Relaxed structures from a DFT study of the aqueous cleavage of the In-O bond of In(OH)2(H2O)-OZn(OH)(H2O)2 (a cluster model of an oxide of In, Ga, Zn or Sn, such as IGZO or ITO) by HCl; 3 further explicit waters, its parts already together

They can include metastable forms and fragments. Learned potentials proposed many of the starting structures.

An intermediate (1 Cl, 16 H, 1 In, 10 O and 1 Zn atoms, singlet), relaxed in B3LYP-D4 in a continuum of water:
29
pbc="F F F"
O 0.911 2.746 -2.771
Zn 0.163 1.204 -1.956
O -2.267 1.725 2.283
O 0.402 -0.626 -2.841
O 0.778 0.697 -0.131
In -0.162 -1.007 0.884
O 1.973 -1.55 1.595
O -2.1 -0.171 0.437
O 0.173 -2.177 -0.863
Cl -1.006 -2.812 2.385
O 3.32 -0.176 -0.273
O 0.021 0.416 2.7
O -1.88 1.103 -1.76
H 0.446 2.959 -3.593
H -2.364 1.026 1.571
H 2.417 0.235 -0.354
H 1.275 -0.754 -3.243
H 0.319 -1.326 -2.073
H -2.985 1.557 2.912
H -2.793 -0.849 0.461
H -2.309 1.968 -1.671
H -0.536 -2.825 -0.989
H 2.122 -2.509 1.595
H -0.809 0.971 2.73
H 2.619 -1.171 0.937
H 0.069 -0.048 3.552
H 0.807 1.464 0.46
H 3.454 -0.661 -1.102
H -2.059 0.593 -0.882

The products' complex (1 Cl, 16 H, 1 In, 10 O and 1 Zn atoms, singlet), relaxed in B3LYP-D4 in a continuum of water:
29
pbc="F F F"
O -0.108 -2.016 3.025
Zn -1.102 2.585 -0.909
O -2.33 1.91 0.544
O -1.156 1.064 -2.256
O 0.762 2.316 -0.164
In -0.161 -1.374 0.747
O 0.739 0.41 1.461
O -2.093 -0.536 1.052
O 0.113 -0.933 -1.349
Cl -0.901 -3.732 0.366
O 2.055 -2.185 0.791
O -1.608 4.32 -1.498
O 2.767 -0.679 -1.331
H 0.608 -1.575 3.512
H -2.26 2.386 1.385
H 1.423 2.126 -0.848
H -0.667 0.221 -1.897
H -2.051 0.784 -2.501
H -2.232 0.887 0.764
H -2.774 -1.032 0.574
H 3.17 -1.106 -2.101
H -0.105 -1.714 -1.88
H 1.633 0.237 1.788
H 0.032 -2.967 3.167
H 2.112 -3.137 0.606
H -0.943 4.686 -2.099
H 0.791 1.508 0.509
H 2.506 -1.734 0.028
H 1.779 -0.721 -1.486

The reactants' complex (1 Cl, 16 H, 1 In, 10 O and 1 Zn atoms, singlet), relaxed in B3LYP-D4 in a continuum of water:
29
pbc="F F F"
O 0.902 0.109 -3.265
Zn 0.722 -0.055 -1.103
O 1.97 1.718 -0.97
O -0.995 1.218 -1.154
O 0.744 -0.335 0.925
In -1.147 -0.646 1.855
O -1.286 -1.128 3.86
O -2.624 0.264 0.667
O -1.375 -2.528 0.85
Cl 0.1 3.635 0.575
O 2.601 -1.161 -1.282
O -0.888 1.551 2.674
O -0.412 -1.808 -1.432
H 1.443 0.872 -3.524
H 1.508 2.404 -0.426
H 2.804 1.537 -0.507
H -1.694 0.845 -0.523
H -0.751 2.075 -0.736
H -1.427 -2.083 3.939
H -3.203 -0.423 0.304
H -0.833 -3.215 1.269
H 0.047 0.249 -3.702
H -0.265 1.599 3.417
H 2.787 -1.676 -0.48
H 2.603 -1.81 -2.004
H -0.553 2.205 2.008
H 1.196 0.416 1.338
H -1.169 -1.666 -2.02
H -0.805 -2.163 -0.553
